Task: estimate the r2SCAN+rVV10 result for an inhibitor layer of pentanenitrile (bound by BuCN → C5H8N* + ½ H2) on W(110) (clean surface) (1.48 nm² cell, 0.7 molecules per nm²).
Answer: mean d(C-W) of the bonds to the surface 2.36 Å, mean d(N-W) of the bonds to the surface 2.12 Å, mean net Bader charge of the largest adsorbed fragment per molecule -1.88 e and inhibitor-induced change in the dipole moment of the cell, relative to the uninhibited surface, positive if its positive end points away from the surface 0.59 e Å